amorphous InGaZnO₄ with a low mass density of 4.75 g cm⁻³, O atom (bonded to 1 Ga and 2 Zn; 2.83 Å from the defect) at interstitial H (charge -1; as a hydroxyl; nearest metals Zn at 2.5 Å, Zn at 2.5 Å, Zn at 3.2 Å, Ga at 3.6 Å and In at 3.6 Å)
functional: LAK on r2SCAN geometries
remark: such values missed their lab check; a learned potential made the glass; metals trap two of the electrons, and in HSE06 such forms are almost never as stable as charge +1
¹⁷O QCC (C_Q): -4.30 MHz